{"formula": "CaTaN2", "sg": "#166", "case": "(10-10) surface plane, thickness t = 5.4 Å", "xc": "rev-vdW-DF2", "vacuum work function [eV]": 3.8}
{"formula": "Rb2LaOsO6", "sg": "#225", "case": "(110) surface plane, thickness t = 6.0 Å", "xc": "optB88-vdW", "vacuum work function [eV]": 3.4}
{"formula": "SrScSb", "sg": "#129", "case": "(100) surface plane, thickness t = 9.0 Å", "xc": "r2SCAN+SOC", "vacuum work function [eV]": 3.3}
{"formula": "Ba2RhNi2", "sg": "#166", "case": "(10-10) surface plane, thickness t = 3.7 Å", "xc": "HISS", "remark": "doubtful: a label or description may not fit the structure that was computed", "vacuum work function [eV]": 2.2}
{"formula": "ZrSnTeS3", "case": "Bi substituting for S (site 1 of 3) in a sheet, 1 in 18", "xc": "DFT (PBEsol)", "vacuum work function [eV]": 5.1}
{"formula": "Hf3Ru2Ni", "sg": "#123", "case": "(110) surface plane, thickness t = 6.8 Å", "xc": "HSE06 hybrid DFT", "vacuum work function [eV]": 4.3}
{"formula": "Mg3Pt7", "case": "(100) film, about 14 Å thick ({110} on the underlying cubic axes), with Zn for the outermost Mg", "xc": "DFT (PBEsol)", "vacuum work function [eV]": 5.1}
{"formula": "BaSrPtGe", "sg": "R3m", "case": "(11-20) surface, 4.4 Å film", "xc": "r2SCAN meta-GGA", "vacuum work function [eV]": 2.7}
{"formula": "Ta3MoSi2", "sg": "Fmm2", "case": "(110) surface, 8.7 Å film", "xc": "rev-vdW-DF2", "vacuum work function [eV]": 4.3}
{"formula": "Ti2TaGe", "sg": "P4/mmm", "case": "(110) surface, 7.0 Å film", "xc": "r2SCAN meta-GGA", "vacuum work function [eV]": 4.5}
{"formula": "Y4PtIn3", "case": "(110) slab, slab thickness of about 10 Å, surface indexed in the ordered cell", "xc": "vdW-DF2", "vacuum work function [eV]": 3.8}
{"formula": "TaNiGa", "sg": "#189", "case": "(10-10) surface plane, thickness t = 16.3 Å", "xc": "r2SCAN+rVV10", "vacuum work function [eV]": 4.4}